Calculated properties

We ran r2SCAN ΔSCF on a Cd dopant on a Hf site (Cd<sub>Hf</sub>) in monoclinic HfO<sub>2</sub> (charge 0, atom: O with 1 O at 1.49 Å and 2 Hf at 2.11 to 2.28 Å, 3.0 Å from the defect) (remark: such values missed their lab check; less sure, as charge may have moved towards the hole) and found that its core-level O 1s binding-energy shift (relative to the same site in the perfect crystal) is 2.71 eV, its core-level O 1s binding-energy shift (relative to the mean over O's sites in the perfect crystal) is 2.47 eV and its final-state (screening) part of the O 1s shift (relative to the same site in the perfect crystal) is -0.07 eV. We ran PBEsol ΔSCF on r2SCAN geometries on an O atom (bonded to 1 Mo at 2.01 Å and 2 Hf at 2.03 to 2.05 Å; 2.9 Å from the defect's centre; 1.9 Å into the monoclinic HfO2(010) from the electrode's outer plane) at N on O's site (1.7 Å into the monoclinic HfO2(010) from the electrode's outer plane) in a stack of monoclinic HfO2(010) between Mo(110) electrodes with 5.6 more O per nm² (remark: atoms' shifts narrowly missed their lab check; one small model of the interface; the shift's zero is unsure by a few tenths of an eV) and found that its core-level O 1s binding-energy shift (relative to the mean line 3 to 5.5 Å from the metal in the monoclinic HfO2(010) without the defect) is -0.97 eV, its initial-state part of the O 1s shift (relative to the mean line 3 to 5.5 Å from the metal in the monoclinic HfO2(010) without the defect) is -0.55 eV and its final-state (screening) part of the O 1s shift (relative to the mean line 3 to 5.5 Å from the metal in the monoclinic HfO2(010) without the defect) is -0.42 eV.